Calculated properties

## splitting of an adsorbed H2 molecule into 2 H adatoms on Cl-precovered Rh(111), Cl coverage 4.0 nm⁻², 1.01 nm² cell
r2SCAN+rVV10//rev-vdW-DF2 results
remark: not checked against measurements; the slab's lower magnetic state isn't used
energy change of the surface reaction, each species adsorbed on its own: -0.36 eV

## the reaction cyclo[CCCHCHCH]* → CCHCHCHC* on Ru(10-11)
optB88-vdW//rev-vdW-DF2 results
remark: not checked against measurements
energy change of the surface reaction, each species adsorbed on its own: -0.91 eV

## amorphous SiO2 with 4.1 F per nm², reaction Ru(tmm)(CO)3 → Ru(tmm)(CO)2* + CO (Ru(tmm)(CO)3 = tricarbonyl(trimethylenemethane)ruthenium), 1.45 nm² cell
HSE06-D3(BJ)//r2SCAN+rVV10 results
remark: not checked against measurements; one patch of a glass that a learned potential made; the slab has a lower form
ΔE_r for forming the adsorbed products from the non-interacting reactants: 1.08 eV
E(separated products) − E(separated reactants): 1.24 eV
ΔE_des (gaseous product): 0.17 eV

## hydrogen-passivated Si0.5Ge0.5(100)-(2×1) surface with a single H on every dimer atom, reaction Ge-H* + SiH2Cl2 → Ge-SiH2Cl* + HCl, 1.22 nm² cell
optB88-vdW//r2SCAN+rVV10 results
remark: not checked against measurements; one random arrangement of the alloy
ΔE_r for forming the adsorbed products from the non-interacting reactants: 0.21 eV
E(separated products) − E(separated reactants): 0.42 eV
ΔE_des (gaseous product): 0.20 eV

## *CH3C(CH3)NH → *CH3C(CH3)N + *H over W(110)
r2SCAN+rVV10//rev-vdW-DF2 results
remark: not checked against measurements
energy change of the surface reaction, each species adsorbed on its own: -1.19 eV

## *CH2NC → *CHNC + *H over Ni(111)
rev-vdW-DF2 results
remark: not checked against measurements
energy change of the surface reaction, each species adsorbed on its own: 0.15 eV

## *BHCl → *BCl + *H over Mo(321)
optB88-vdW//rev-vdW-DF2 results
remark: not checked against measurements
energy change of the surface reaction, each species adsorbed on its own: -0.60 eV

## fluorinated α-Al2O3(1-102), with 8.2 terminal F and 8.2 bridging F per nm², etch step *AlF3 + HF(g) → *AlF3-F + H (on 1 O) (HF splitting its H-F bond), 1.22 nm² cell
rev-vdW-DF2//r2SCAN+rVV10 results
remark: not checked against measurements; a surface atom is also pulled from its site; other bonds change too; the product isn't quite the equation's; the surface is metastable, as it has a lower form
reaction energy ΔE_r (product relative to isolated reactants): -1.35 eV

## C2H4* → CH2CH* + H* step on the Si-terminated PtSi(011) slab (axes b < a < c)
r2SCAN+rVV10//rev-vdW-DF2 results
remark: not checked against measurements
energy change of the surface reaction, each species adsorbed on its own: 0.41 eV

## a-Si3N4 with 4.3 NH2/nm² and 4.3 NH/nm², reaction BuNH2 → C4H11N* (in which the surface's N-Si bond parts; BuNH2 = butylamine), 1.16 nm² cell
ωB97M-V//r2SCAN+rVV10 results
remark: not checked against measurements; its edge-sharing tetrahedra may be unusually reactive; one patch of a glass that a learned potential made; other bonds change too; the slab has a lower form
ΔE_r for forming the adsorbed products from the non-interacting reactants, with the surface annealed: -1.41 eV

## SiBCN (amorphous, 8 at% H, model formula Si28B24N54C8H10), reaction B-C + HF → B-F + H-C of one molecule with one B-C bond, at one 1.61 Å bond picked as typical, with the attacked B bonded to 2 N and 1 C, and the leaving C to 1 B and 3 Si at angles of 102°, 110° and 132° to the bond
r2SCAN+rVV10 results
remark: this method missed its lab check on reaction energies; the glass is a bond-switching model; this glass's gap and easiest reactions may be those of defects
product-state energy with the free molecule plus empty glass as the zero of energy (negative = more stable): -1.10 eV

## porous organosilica glass (SiCOH) with Me/Si = 2/3 (simulation cell: Si27C18O45H54), reaction Si-CH3 + H2 → Si-H + CH4 of one molecule with one Si-CH3 bond, at one 1.83 Å bond picked for a low product, with the attacked Si bonded to 3 O and 1 C, and the leaving C to 3 H and 1 Si at angles of 110°, 110° and 111° to the bond
PBE0-D3(BJ) on r2SCAN+rVV10 geometries results
remark: the same calculation in r2SCAN+rVV10 missed its lab check on reaction energies; the glass is a bond-switching model
ΔE_rxn (vs. free molecule + empty glass, by-product removed to the gas phase, negative = favourable): -0.12 eV

## O atom transfer from adsorbed cyclo[C(CH2CH3)(O)CHCHCHCH] to the Ir(211) surface to leave adsorbed EtCp
RPBE//rev-vdW-DF2 results
remark: not checked against measurements
energy change of the surface reaction, each species adsorbed on its own: -0.85 eV

## breakup of surface-bound Si3H8 into surface-bound SiH3SiH2SiH2 and H fragments on (021)-oriented, Si-terminated C49 TiSi2 (crystal axes chosen so that a < c < b)
rev-vdW-DF2 results
remark: not checked against measurements; an adsorbate has partly split
energy change of the surface reaction, each species adsorbed on its own: -0.75 eV

## amorphous MoO3 with 4.1 OH per nm² (a model of molybdenum's native oxide), reaction O-H* + Ru(EtCp)(NC4H4) → O-Ru(NC4H4)* + EtCpH (Ru(EtCp)(NC4H4) = (ethylcyclopentadienyl)(pyrrolyl)ruthenium), 1.46 nm² cell
rev-vdW-DF2//r2SCAN+rVV10 results
remark: not checked against measurements; one patch of a glass that a learned potential made
ΔE_r for forming the adsorbed products from the non-interacting reactants: -0.13 eV
E(separated products) − E(separated reactants): 0.82 eV
ΔE_des (gaseous product): 0.95 eV

## the reaction NiCl* + H* → Ni* + HCl* on Ni/Si-terminated NiSi(111)
rev-vdW-DF2 results
remark: this method puts whole depositions too far uphill
energy change of the surface reaction, each species adsorbed on its own: 1.72 eV

## the reaction Rh(CO)2* → Rh(CO)* + CO* on Al/Rh-terminated RhAl(110)
RPBE//rev-vdW-DF2 results
remark: this method puts whole depositions too far uphill
energy change of the surface reaction, each species adsorbed on its own: 0.16 eV

## fluorinated monoclinic ZrO2(001), with 7.5 bridging F per nm², etch step *ZrF2 + HF(g) → *ZrF2-F + H (on 1 O) (HF splitting its H-F bond), 1.07 nm² cell
ωB97M-V//r2SCAN+rVV10 results
remark: not checked against measurements
ΔE from the separated reactants to the product: -1.53 eV

## CH3CCH* dissociation to CH3CC* + H* over the hexagonal MoSi2(10-11) surface with Si termination
RPBE//rev-vdW-DF2 results
remark: not checked against measurements
energy change of the surface reaction, each species adsorbed on its own: 0.42 eV

## Mo(NH)(CO)* decomposition to MoN(CO)* + H* over Mo/N-terminated β-Mo2N(001)
rev-vdW-DF2 results
remark: this method puts whole depositions too far uphill
energy change of the surface reaction, each species adsorbed on its own: 0.20 eV

## H-covered Si(001)-2×1, reaction BH3(g) + H* → BH2* + H2(g) (exchange with a surface group; the two bonds swap partners) at a surface Si atom, 2.36 nm² cell
ωB97M-V//r2SCAN+rVV10 results
remark: not checked against measurements; other bonds change too
E(separated products) − E(separated reactants): 0.10 eV

## Cu (111), bare, reaction [C4H9S]* + CoCp2 → C5H5* + [C4H9S]Co(C5H5) (CoCp2 = bis(cyclopentadienyl)cobalt) at a full inhibitor layer of butanethiol (bound by BuSH → C4H9S* + ½ H2; 6.1 per nm²), less one molecule per cell,, 1.48 nm² cell
optB88-vdW//r2SCAN+rVV10 results
remark: not checked against measurements; the separated products may be too high
E(separated products) − E(separated reactants): 2.62 eV

## CH3N(CH3)CH2CHN(CH3)CH3 transfer from adsorbed Co(CH3N(CH3)CH2CHN(CH3)CH3)Cl2 to the Si-terminated CoSi2(111) surface to leave adsorbed CoCl2
optB88-vdW//rev-vdW-DF2 results
remark: this method puts whole depositions too far uphill; a bond is so stretched that an adsorbate may be little more than its pieces
energy change of the surface reaction, each species adsorbed on its own: -0.35 eV

## reaction cyclo[CH2CHCHCHCHCH]* → C6H6* + H* on Si-terminated tetragonal WSi2(112)
rev-vdW-DF2 results
remark: not checked against measurements
energy change of the surface reaction, each species adsorbed on its own: -0.22 eV